Simulation summary

- ZnGd3O (R-3m), on the lattice of MgGd3O: hybrid DFT (HSE06) electronic DOS in a window of about ±0.4 eV centered on the Fermi energy 0.555 states/eV per atom, largest single-site spin moment (m_max) 7.118 Bohr magnetons
- Cr4ZrSe8 (P-3m1), spins alternating (10-10) planes: DFT (r2SCAN) electronic DOS in a window of about ±0.4 eV centered on the Fermi energy 0.215 states/eV per atom, largest single-site spin moment (m_max) 2.707 Bohr magnetons
- W4ReMo3Sn4 (Amm2), -1.5% biaxial strain in the (100) plane: r2SCAN+SOC electronic DOS in a window of about ±0.4 eV centered on the Fermi energy 0.391 states/eV per atom
- TiIr2 (Pnma): optB88-vdW electronic DOS in a window of about ±0.4 eV centered on the Fermi energy 0.696 states/eV per atom, total-energy difference E − E_Cmmm 39.28 meV per atom
- Ba3CaTa4Ir4 (I4mm), +0.8% uniaxial strain along [100]: DFT (r2SCAN) electronic DOS in a window of about ±0.4 eV centered on the Fermi energy 0.801 states/eV per atom, strain energy 0.480 meV per atom, stress along the uniaxial loading direction (positive for tension) 0.843 GPa
- HfPt6Al (Amm2): hybrid DFT (HSE06) electronic DOS in a window of about ±0.4 eV centered on the Fermi energy 0.378 states/eV per atom
- AuGeSb (P2_13), on the lattice of AuSnSb: DFT (r2SCAN) electronic DOS in a window of about ±0.4 eV centered on the Fermi energy 0.441 states/eV per atom
- CoPt4 (I4/mmm), no spin: DFT (r2SCAN) electronic DOS in a window of about ±0.4 eV centered on the Fermi energy 1.535 states/eV per atom
- Cr2Al9 (P2_1/c): DFT (r2SCAN) electronic DOS in a window of about ±0.4 eV centered on the Fermi energy 0.372 states/eV per atom, spin polarisation of the electronic states near the Fermi level -53.34 %, largest single-site spin moment (m_max) 1.669 Bohr magnetons
- Nb5Si3 (I4/mcm), -3.6% biaxial strain in the (110) plane, other dimensions held: SOGGA electronic DOS in a window of about ±0.4 eV centered on the Fermi energy 0.411 states/eV per atom
- Ti8Fe6IrPt (I4/mmm): WC electronic DOS in a window of about ±0.4 eV centered on the Fermi energy 0.832 states/eV per atom
- Sn7Si2C3 (P3m1): OFR2 electronic DOS in a window of about ±0.4 eV centered on the Fermi energy 0.381 states/eV per atom